Calculated properties

## Rb5Au3O2 (space group Pbam), (100) surface, 11.0 Å film
GGA-PBEsol results
electron affinity: 2.00 eV

## V2CrGaO6 (space group #146), neutral vanadium antisite on the Cr site, supercell size: 40 atoms
r²SCAN results
mean outward shift of the defect site's first shell of neighbours: 0.015 Å
largest shift of a host atom: 0.025 Å

## CuHg2AlTe3Se (space group #7)
r²SCAN results
hole mass (harmonic mean over directions): 0.164 m_e
energy of mixing from CuHg2AlTe4 and CuHg2AlSe4 in the Pmn21 structure: 12.27 meV/atom

## (001)-oriented Au4Si surface (space group #20), 7.8 Å thick film
HSE12s results
density of states within about 0.2 eV of the Fermi level: 0.285 states/eV per atom

## CuAl2AsSe2 (space group I-4m2), Br substituting for Se, 1 in 10
r²SCAN results
lattice constant a: 3.967 Å
lattice constant c: 17.00 Å
mean distance from the doped site to its 4 nearest neighbours: 2.735 Å
change in volume per atom: 1.212 %

## In4Al3PAs6 (space group #160), neutral In self-interstitial, supercell size: 42 atoms
PBEsol+D3(BJ) results
calculated gap between filled and empty levels: 0.000 eV

## Hf6PdAs2 (space group #157), neutral As vacancy, supercell size: 27 atoms
PBEsol+DMFT results
largest lasting moment of a d shell in the paramagnet: 0.011 μB
largest instantaneous moment of a d shell: 0.891 μB

## WSnS4 (space group Cm), sheet, 2 layers
rMS-RPBEl results
work function: 5.80 eV